Calculated properties

[B3LYP] WSeTe in Amm2 (remark: doubtful: it includes the strain energy of another functional's geometry): energy relative to the Pnnm order = 28.94 meV/atom